Simulation summary

Crystal  System  Functional  Remark  Stable charge state q for EF anywhere in the GaN band gap [e]
silicon on the gallium site near the interface of Si3N4 on polar-face GaN  4.0 Å into the GaN from interface 2, the N face, (000-1), of GaN against Si3N4, at a site bonded to 4 N  TASK  one site in one model; shallow levels aren't counted  1
Si on Ga's site near the interface of pseudomorphic Al0.25Ga0.75N on GaN(0001)  4.2 Å into the Al0.25Ga0.75N from interface 1, the Ga face, (0001), of GaN against Al0.25Ga0.75N  HISS  one site in one model; shallow levels aren't counted  1
an O vacancy with added F near the interface of SiO2 on GaN(1-100)  0.7 Å into the amorphous SiO2 from interface 1  r2SCAN meta-GGA  one site in one model; shallow levels aren't counted  1